Co2 Hf1 Mn2 Zn1 (space group Imm2), 1/1 superlattice by PBEsol+DMFT (remark: not the ground state) => max. long-lived d moment (PM state) 1.401 μB, maximum equal-time d-shell moment 2.361 μB, quasi-particle mass in units of the bare band mass 2.601
Co4Ni4N (space group Pmm2), 2 + 2 superlattice by PBEsol+DMFT => max. long-lived d moment (PM state) 1.470 μB, maximum equal-time d-shell moment 1.838 μB, quasi-particle mass in units of the bare band mass 2.675
Cr2HfZrTa2C6 (space group Pmm2), 1 + 1 superlattice by PBEsol+DMFT => max. long-lived d moment (PM state) 1.686 μB, maximum equal-time d-shell moment 2.423 μB
Hf1 Se1 Te3 Ti1 (space group Pm) by PBEsol+DMFT => max. long-lived d moment (PM state) 0.109 μB, maximum equal-time d-shell moment 1.506 μB, quasi-particle mass in units of the bare band mass 1.116
MoSi2-type TaNi₂ by PBEsol+DMFT => max. long-lived d moment (PM state) 0.033 μB, maximum equal-time d-shell moment 1.041 μB, quasi-particle mass in units of the bare band mass 1.158
Cr2Rh (space group Fd-3m) by PBEsol+DMFT => max. long-lived d moment (PM state) 0.192 μB, maximum equal-time d-shell moment 1.934 μB, quasi-particle mass in units of the bare band mass 1.238
S4 V1 W1 (space group Cmm2) by PBEsol+DMFT => max. long-lived d moment (PM state) 0.279 μB, maximum equal-time d-shell moment 1.798 μB, quasi-particle mass in units of the bare band mass 1.204
Au1 Ca1 Co1 Ge1 Si1 (space group P-4m2), 2/2 superlattice by PBEsol+DMFT => max. long-lived d moment (PM state) 0.714 μB, maximum equal-time d-shell moment 1.504 μB, quasi-particle mass in units of the bare band mass 2.097
Au1 Ni1 Si2 Zr1 (space group I-4m2) by PBEsol+DMFT => max. long-lived d moment (PM state) 0.036 μB, maximum equal-time d-shell moment 0.940 μB, quasi-particle mass in units of the bare band mass 1.083
Ni6SnSb (space group R-3m), 2 + 2 superlattice by PBEsol+DMFT => max. long-lived d moment (PM state) 0.078 μB, maximum equal-time d-shell moment 0.983 μB, quasi-particle mass in units of the bare band mass 1.467
Co8NiPd (space group Pmmm), 1 + 1 superlattice by PBEsol+DMFT => max. long-lived d moment (PM state) 1.008 μB, maximum equal-time d-shell moment 1.684 μB, quasi-particle mass in units of the bare band mass 2.375
Ga2 La2 N2 Pd1 Pt1 (space group P-4m2), 1/1 superlattice by PBEsol+DMFT => max. long-lived d moment (PM state) 0.016 μB, maximum equal-time d-shell moment 0.750 μB, quasi-particle mass in units of the bare band mass 1.004
B11 TiAu by PBEsol+DMFT => max. long-lived d moment (PM state) 0.093 μB, maximum equal-time d-shell moment 1.658 μB, quasi-particle mass in units of the bare band mass 1.153
Al2 Co3 Ga2 Mn1 (space group P4mm), 2/2 superlattice by PBEsol+DMFT => max. long-lived d moment (PM state) 2.204 μB, maximum equal-time d-shell moment 2.737 μB
LaPdGa2 (space group Cmcm) by PBEsol+DMFT => max. long-lived d moment (PM state) 0.006 μB, maximum equal-time d-shell moment 0.761 μB, quasi-particle mass in units of the bare band mass 1.004
Mn2FeGe3 (space group Cmmm) by PBEsol+DMFT => max. long-lived d moment (PM state) 1.731 μB, maximum equal-time d-shell moment 2.466 μB